CsCl-type VFe
functional: r2SCAN
L*: 74
a* value: 2
CIELAB b*: -5
C*: 6

MgPtZn11 (C2/m)
functional: r2SCAN
L*: 89
a* value: 0.00
CIELAB b*: 1
C*: 1

MgZn (Pnma)
functional: r2SCAN
L*: 92
a* value: -1
CIELAB b*: -1
C*: 2

NdFeSi (P4/nmm)
functional: r2SCAN
L*: 72
a* value: 2
CIELAB b*: 2
C*: 3

La4BiAsSe2 (P2/m)
functional: r2SCAN+rVV10
L*: 61
a* value: -3
CIELAB b*: -2
C*: 4

CoNiIr2 (C2/m)
functional: r2SCAN
L*: 86
a* value: 1
CIELAB b*: 1
C*: 2

Y3NiAl3Ge2 (P-62m)
functional: r2SCAN
L*: 75
a* value: -1
CIELAB b*: -2
C*: 2

Ba3Pt2Zn9 (Immm)
functional: r2SCAN
L*: 77
a* value: 4
CIELAB b*: 4
C*: 6

BaAgZn (P-6m2)
functional: r2SCAN
L*: 85
a* value: 1
CIELAB b*: 3
C*: 3

Ca2Cu2Ag (P4/mbm)
functional: r2SCAN
L*: 87
a* value: -6
CIELAB b*: 11
C*: 13

Cu6Zn2Si (C2/m)
functional: r2SCAN
L*: 84
a* value: 5
CIELAB b*: 10
C*: 11

ScRu6P4 (P-6m2)
functional: r2SCAN
L*: 78
a* value: 0.00
CIELAB b*: -1
C*: 1